Task: estimate the r2SCAN result for Ca on Al's site in ScAl7N8 (space group Cm) (an ordered alloy, on the 2a site with 4 N neighbours at a mean 1.91 Å).
Answer: net atomic charge of Ca from Bader analysis, defect charge state -1 1.42 e